Simulation summary

According to rev-vdW-DF2, an ordered monolayer of the phosphonic acid C10H6F17O3P (R-PO(OH)2 → RPO3H* + ½ H2, R = 1H,1H,2H,2H-perfluorodecyl) on unmodified copper (110) (3.19 molecules per nm², 2 per cell) (remark: this kind of calculation missed its lab check; such changes were mostly too negative; a thicker slab binds a little more weakly) has a ΔΦ of 0.22 eV.
According to rev-vdW-DF2, an ordered monolayer of the sulfonic acid C18H38O3S (R-SO3H → RSO3* + H*, R = octadecyl, H* on a surface anion) on bare wurtzite ZnO(10-10) (2.98 molecules per nm², 1 per cell) (remark: this kind of calculation missed its lab check; such changes were mostly too negative) has a work function change upon coating (vacuum level shift, no band bending) of 0.03 eV.
According to rev-vdW-DF2, an ordered monolayer of the thiol C6H6S (R-SH → RS* + ½ H2, R = phenyl) on clean θ-TaN(0001) slab terminated in Ta (3.36 molecules per nm², 1 per cell) (remark: this kind of calculation missed its lab check; such changes were mostly too negative; a ring has leant over, and binds through its carbons) has a ΔΦ of -1.84 eV.
At the r²SCAN+rVV10 on rev-vdW-DF2 geometries level, an ordered monolayer of the phosphonic acid C11H25O4P (R-PO(OH)2 → RPO3H* + ½ H2, R = 11-hydroxyundecyl) on unmodified nickel (111) (4.81 molecules per nm², 1 per cell) (remark: this kind of calculation missed its lab check; such changes were mostly too negative) shows a ΔΦ of -0.60 eV.
According to r²SCAN+rVV10 on rev-vdW-DF2 geometries, an ordered monolayer of the carboxylic acid C7H6O2 (R-COOH → RCOO* + H*, R = phenyl, H* on a surface anion) on clean RuO2(110) (2.55 molecules per nm², 1 per cell) (remark: this kind of calculation missed its lab check; r2SCAN+rVV10's magnetism here may be an artefact; such changes were mostly too negative; without spin, though the layer may be magnetic) has a ΔΦ of -1.32 eV.
At the BEEF-vdW on rev-vdW-DF2 geometries level, an ordered monolayer of the phosphonic acid C11H23O3P (R-PO(OH)2 → RPO3H* + H*, R = undec-10-enyl, H* on a surface anion) on unpassivated (110) face of rutile-structured TiO2 (3.49 molecules per nm², 2 per cell) (remark: this kind of calculation missed its lab check; sensitive to the slab's thickness; such changes were mostly too negative; protons moved, so the layer isn't quite the equation's product) shows a work function change upon coating (vacuum level shift, no band bending) of -1.22 eV.
At the rev-vdW-DF2 level, an ordered monolayer of the alcohol C10H5F17O (R-OH → RO* + H*, R = 1H,1H,2H,2H-perfluorodecyl, H* on a surface anion) on clean GaN(10-10) (3.04 molecules per nm², 1 per cell) (remark: this kind of calculation missed its lab check; such changes were mostly too negative) shows a work function change upon coating (vacuum level shift, no band bending) of 0.84 eV.
According to optB88-vdW on rev-vdW-DF2 geometries, an ordered monolayer of the carboxylic acid C11H5F17O2 (R-COOH → RCOO* + ½ H2, R = 1H,1H,2H,2H-perfluorodecyl) on bare Nb(110) (3.72 molecules per nm², 2 per cell) (remark: this kind of calculation missed its lab check; such changes were mostly too negative; noisy by about 0.05 eV; a carboxylate has bent over, and binds through its carbon too) has a ΔΦ of 1.11 eV.
According to BEEF-vdW on rev-vdW-DF2 geometries, an ordered monolayer of the alcohol C10H5F17O (R-OH → RO* + H*, R = 1H,1H,2H,2H-perfluorodecyl, H* on a surface anion) on unpassivated (110) face of rutile-structured SnO2 (1.86 molecules per nm², 2 per cell) (remark: this kind of calculation missed its lab check; sensitive to the slab's thickness; such changes were mostly too negative) has a work function change upon coating (vacuum level shift, no band bending) of -0.93 eV.
At the optB88-vdW on rev-vdW-DF2 geometries level, an ordered monolayer of the phosphonic acid C6H7O3P (R-PO(OH)2 → RPO3* + H2, R = phenyl) on clean NiAl(110) (3.46 molecules per nm², 2 per cell) (remark: this kind of calculation missed its lab check; such changes were mostly too negative; noisy by about 0.05 eV; the molecules pull a cation off the surface, and may etch it) shows a ΔΦ of -1.82 eV.
According to optB88-vdW on rev-vdW-DF2 geometries, an ordered monolayer of the phosphonic acid C7H9O3P (R-PO(OH)2 → RPO3H* + ½ H2, R = benzyl) on clean RuAl(110) (3.99 molecules per nm², 2 per cell) (remark: this kind of calculation missed its lab check; r2SCAN+rVV10's magnetism here may be an artefact; such changes were mostly too negative; noisy by about 0.05 eV) has a ΔΦ of -1.38 eV.
According to optB88-vdW on rev-vdW-DF2 geometries, an ordered monolayer of the thiol C4H10S (R-SH → RS* + ½ H2, R = butyl) on unmodified aluminum (111) (3.63 molecules per nm², 1 per cell) (remark: this kind of calculation missed its lab check; such changes were mostly too negative; noisy by about 0.05 eV; a thicker slab binds a little more weakly) has a ΔΦ of -0.80 eV.
According to BEEF-vdW on rev-vdW-DF2 geometries, an ordered monolayer of the phosphonic acid C8H19O3P (R-PO(OH)2 → RPO3H* + ½ H2, R = octyl) on bare CoSi2(111), ending in a Si-Co-Si trilayer (4.1 molecules per nm², 2 per cell) (remark: this kind of calculation missed its lab check; such changes were mostly too negative; a packing that reacted further is lower, so the layer may not last; a proton has passed between the heads, so the equation gives their average form; includes a rearrangement of the surface) has a ΔΦ of -2.78 eV.
According to r²SCAN+rVV10 on rev-vdW-DF2 geometries, an ordered monolayer of the phosphonic acid C6H7O3P (R-PO(OH)2 → RPO3H* + ½ H2, R = phenyl) on bare WC(0001), ending in W (4.55 molecules per nm², 2 per cell) (remark: this kind of calculation missed its lab check; such changes were mostly too negative) has a ΔΦ of -3.11 eV.
At the rev-vdW-DF2 level, an ordered monolayer of the thiol C6H6S (R-SH → RS* + ½ H2, R = phenyl) on unmodified rhenium (0001) (5.08 molecules per nm², 2 per cell) (remark: this kind of calculation missed its lab check; such changes were mostly too negative) shows a ΔΦ of -2.05 eV.
At the r²SCAN+rVV10 on rev-vdW-DF2 geometries level, an ordered monolayer of the thiol C6HF5S (R-SH → RS* + ½ H2, R = pentafluorophenyl) on unmodified tantalum (110) (3.26 molecules per nm², 2 per cell) (remark: this kind of calculation missed its lab check; such changes were mostly too negative; a ring has leant over, and binds through its carbons) shows a ΔΦ of 0.30 eV.
At the BEEF-vdW on rev-vdW-DF2 geometries level, an ordered monolayer of the thiol C8H18S (R-SH → RS* + ½ H2, R = octyl) on clean TiC(100) (5.36 molecules per nm², 1 per cell) (remark: this kind of calculation missed its lab check; such changes were mostly too negative) shows a ΔΦ of -2.00 eV.
According to rev-vdW-DF2, an ordered monolayer of the alcohol C12H26O (R-OH → RO* + ½ H2, R = dodecyl) on unmodified rhodium (111) (5.36 molecules per nm², 1 per cell) (remark: this kind of calculation missed its lab check; such changes were mostly too negative) has a ΔΦ of -1.67 eV.
At the optB88-vdW on rev-vdW-DF2 geometries level, an ordered monolayer of the amine C8H19N (R-NH2 → RNH2*, R = octyl) on unmodified platinum (111) (5 molecules per nm², 1 per cell) (remark: this kind of calculation missed its lab check; such changes were mostly too negative; noisy by about 0.05 eV) shows a ΔΦ of -3.69 eV.
According to rev-vdW-DF2, an ordered monolayer of the amine C4H11N (R-NH2 → RNH2*, R = butyl) on unmodified titanium (0001) (5.39 molecules per nm², 2 per cell) (remark: this kind of calculation missed its lab check; r2SCAN+rVV10's magnetism here may be an artefact; such changes were mostly too negative; without spin, though the layer may be magnetic; its size may be too small, as electrons may leak into the layer) has a ΔΦ of -2.87 eV.
At the rev-vdW-DF2 level, an ordered monolayer of the thiol C6H5F9S (R-SH → RS* + ½ H2, R = 1H,1H,2H,2H-perfluorohexyl) on unmodified gold (111) (2.75 molecules per nm², 1 per cell) (remark: this kind of calculation missed its lab check; without the metal adatoms that real thiolates bind; such changes were mostly too negative; without the herringbone reconstruction) shows a ΔΦ of -0.31 eV.
According to rev-vdW-DF2, an ordered monolayer of the alcohol C12H26O (R-OH → RO* + H*, R = dodecyl, H* on a surface anion) on bare tetragonal SrTiO3(001), TiO2-ended (3.3 molecules per nm², 1 per cell) (remark: this kind of calculation missed its lab check; such changes were mostly too negative) has a work function change upon coating (vacuum level shift, no band bending) of -0.65 eV.
At the BEEF-vdW on rev-vdW-DF2 geometries level, an ordered monolayer of the sulfonic acid C6H6O3S (R-SO3H → RSO3* + ½ H2, R = phenyl) on bare Ru(0001) (3.97 molecules per nm², 2 per cell) (remark: this kind of calculation missed its lab check; such changes were mostly too negative) shows a ΔΦ of -2.68 eV.
At the rev-vdW-DF2 level, an ordered monolayer of the carboxylic acid C12H25NO2 (R-COOH → RCOO* + H*, R = 11-aminoundecyl, H* on a surface anion) on clean monoclinic HfO2(-111) (2.29 molecules per nm², 1 per cell) (remark: this kind of calculation missed its lab check; such changes were mostly too negative) shows a work function change upon coating (vacuum level shift, no band bending) of -2.02 eV.
According to optB88-vdW on rev-vdW-DF2 geometries, an ordered monolayer of the sulfonic acid C4H10O3S (R-SO3H → RSO3* + ½ H2, R = butyl) on unmodified silver (111) (4.63 molecules per nm², 1 per cell) (remark: this kind of calculation missed its lab check; such changes were mostly too negative; noisy by about 0.05 eV) has a ΔΦ of -1.13 eV.
At the r²SCAN+rVV10 on rev-vdW-DF2 geometries level, an ordered monolayer of the aminosilane C16H37NSi (O-H* + R-SiMe2(NMe2) → O-SiMe2R* + HNMe2, R = dodecyl) on Si(111), with one OH on each top Si atom (2.23 molecules per nm², 2 per cell) (remark: this kind of calculation missed its lab check; such changes were mostly too negative) shows a work function change upon coating (vacuum level shift, no band bending) of -0.17 eV.
At the BEEF-vdW on rev-vdW-DF2 geometries level, an ordered monolayer of the sulfonic acid C12H26O3S (R-SO3H → RSO3* + ½ H2, R = dodecyl) on bare Ir(111) (5.24 molecules per nm², 1 per cell) (remark: this kind of calculation missed its lab check; such changes were mostly too negative) shows a ΔΦ of -3.28 eV.
According to rev-vdW-DF2, an ordered monolayer of the sulfonic acid C8H18O3S (R-SO3H → RSO3* + H*, R = octyl, H* on a surface anion) on clean AlN(10-10) (2.59 molecules per nm², 2 per cell) (remark: this kind of calculation missed its lab check; such changes were mostly too negative) has a work function change upon coating (vacuum level shift, no band bending) of -0.33 eV.
According to rev-vdW-DF2, an ordered monolayer of the phosphonic acid C10H6F17O3P (R-PO(OH)2 → RPO3H* + H*, R = 1H,1H,2H,2H-perfluorodecyl, H* on a surface anion) on β-Ga2O3, clean (010) surface (2.91 molecules per nm², 2 per cell) (remark: this kind of calculation missed its lab check; such changes were mostly too negative; protons moved, so the layer isn't quite the equation's product; includes a rearrangement of the surface) has a work function change upon coating (vacuum level shift, no band bending) of 0.63 eV.
At the rev-vdW-DF2 level, an ordered monolayer of the amine C18H39N (R-NH2 → RNH2*, R = octadecyl) on unpassivated (110) face of rutile-structured GeO2 (4.2 molecules per nm², 3 per cell) (remark: this kind of calculation missed its lab check; sensitive to the slab's thickness; such changes were mostly too negative; not every molecule is bonded to the surface) shows a work function change upon coating (vacuum level shift, no band bending) of -2.98 eV.
According to optB88-vdW on rev-vdW-DF2 geometries, an ordered monolayer of the sulfonic acid C10H5F17O3S (R-SO3H → RSO3* + ½ H2, R = 1H,1H,2H,2H-perfluorodecyl) on bare TiN(100) (3.2 molecules per nm², 2 per cell) (remark: this kind of calculation missed its lab check; such changes were mostly too negative; noisy by about 0.05 eV) has a ΔΦ of 2.18 eV.
At the r²SCAN+rVV10 on rev-vdW-DF2 geometries level, an ordered monolayer of the carboxylic acid C12H22O2 (R-COOH → RCOO* + H*, R = undec-10-enyl, H* on a surface anion) on clean monoclinic WO3(001) (3.69 molecules per nm², 2 per cell) (remark: this kind of calculation missed its lab check; such changes were mostly too negative; protons moved, so the layer isn't quite the equation's product) shows a work function change upon coating (vacuum level shift, no band bending) of -1.55 eV.